First-principles data

When sodium metaborate dihydrate (Pba2) is calculated with r2SCAN+rVV10, the Debye-averaged speed of sound is 2.96 km/s, the max. P-wave velocity VP over all directions is 6.55 km/s, the minimum sound velocity over all directions is 1.42 km/s, the polycrystalline acoustic impedance is 11.2 MRayl and the Cahill–Watson–Pohl κL,min at room temperature is 1.26 W/m·K.
When KGd2N2 (I4/mmm) is calculated with r²SCAN (remark: metallic, and in good metals electrons carry most of the heat), the Debye-averaged speed of sound is 2.23 km/s, the max. P-wave velocity VP over all directions is 5.53 km/s, the minimum sound velocity over all directions is 1.64 km/s, the polycrystalline acoustic impedance is 21.5 MRayl and the Cahill–Watson–Pohl κL,min at room temperature is 0.56 W/m·K.
We ran r2SCAN+rVV10 on Na2RaSb2 (I4/mmm) and found that its Debye-averaged speed of sound is 2.18 km/s, its max. P-wave velocity VP over all directions is 3.51 km/s, its minimum sound velocity over all directions is 1.74 km/s, its polycrystalline acoustic impedance is 16.9 MRayl and its Cahill–Watson–Pohl κL,min at room temperature is 0.38 W/m·K.
When sulphur trioxide (Cc) is calculated with r²SCAN, the Debye-averaged speed of sound is 1.73 km/s, the max. P-wave velocity VP over all directions is 5.93 km/s, the minimum sound velocity over all directions is 0.97 km/s, the polycrystalline acoustic impedance is 7.4 MRayl and the Cahill–Watson–Pohl κL,min at room temperature is 0.62 W/m·K.
We ran r²SCAN on Tl4Hg3O4 (P2/m) and found that its Debye-averaged speed of sound is 1.06 km/s, its max. P-wave velocity VP over all directions is 3.17 km/s, its minimum sound velocity over all directions is 0.71 km/s, its polycrystalline acoustic impedance is 18.0 MRayl and its Cahill–Watson–Pohl κL,min at room temperature is 0.26 W/m·K.
When CaAl2Si2-type BaMg2As2 is calculated with r2SCAN+rVV10, the Debye-averaged speed of sound is 3.30 km/s, the max. P-wave velocity VP over all directions is 5.23 km/s, the minimum sound velocity over all directions is 2.69 km/s, the polycrystalline acoustic impedance is 20.5 MRayl and the Cahill–Watson–Pohl κL,min at room temperature is 0.63 W/m·K.
We ran r²SCAN on YPt2Si2 (P4/nmm) (remark: metallic, and in good metals electrons carry most of the heat) and found that its Debye-averaged speed of sound is 2.19 km/s, its max. P-wave velocity VP over all directions is 5.04 km/s, its minimum sound velocity over all directions is 0.97 km/s, its polycrystalline acoustic impedance is 47.8 MRayl and its Cahill–Watson–Pohl κL,min at room temperature is 0.66 W/m·K.
When wurtzite-derived BeCN2 is calculated with r²SCAN, the Debye-averaged speed of sound is 10.58 km/s, the max. P-wave velocity VP over all directions is 15.89 km/s, the minimum sound velocity over all directions is 8.96 km/s, the polycrystalline acoustic impedance is 49.5 MRayl and the Cahill–Watson–Pohl κL,min at room temperature is 1.89 W/m·K.